Calculated properties

Task: estimate the r2SCAN + T-matrix and Boltzmann transport result for indium-site gold in GaInZnO4 (R3m) (ordered model, q = 0, defect density 1e20 cm⁻³, orientational average) (remark: this method missed its lab check; the real, disordered material conducts heat much less well; probably a little high, from the phonon mesh).
Answer: reduction of the lattice thermal conductivity at 300 K 15 % and added thermal resistivity at 300 K 7.4 m K/kW

Task: estimate the HSE06 (partly with r2SCAN force constants) + T-matrix and Boltzmann transport result for Ni on Al's site in wurtzite AlN (P63mc) (charge -1, 2 unpaired electrons, no free-carrier scattering, 1e20 defects/cm³, averaged over directions) (remark: the same calculation in r2SCAN missed its lab check on dopants that give free carriers; the defect's scattering is probably a little low; leaves out scattering by the defect's spin or reorientation; from a small supercell, whose images affect the defect strongly; the force constants are rough).
Answer: reduction of the lattice thermal conductivity at 300 K 65 % and added thermal resistivity at 300 K 5.4 m K/kW

Q: What does HSE06 (partly with r2SCAN force constants) + T-matrix and Boltzmann transport give for carbon-site vanadium in zinc-blende SiC (charge state +1, 2 unpaired electrons, off-site V resembling a vacancy-interstitial pair, free-carrier scattering neglected, defect concentration 1 × 10²⁰ cm⁻³) (remark: the same calculation in r2SCAN missed its lab check on dopants that give free carriers; the defect's scattering is probably a little low; leaves out scattering by the defect's spin or reorientation; may not be converged in the phonon mesh)?
A: The reduction of the lattice thermal conductivity at 300 K is 71 % and the added thermal resistivity at 300 K is 4.5 m K/kW.

Q: What does r2SCAN + T-matrix and Boltzmann transport give for Fe on Hf's site in monoclinic HfO2 (P21/c) (charge -2, 4 unpaired electrons, no free-carrier scattering, 1e20 defects/cm³, averaged over directions) (remark: this method missed its lab check on dopants that give free carriers; the defect's scattering is probably a little low; leaves out scattering by the defect's spin or reorientation; the host's anharmonic force constants fit less well than usual)?
A: The reduction of the lattice thermal conductivity at 300 K is 14 % and the added thermal resistivity at 300 K is 13 m K/kW.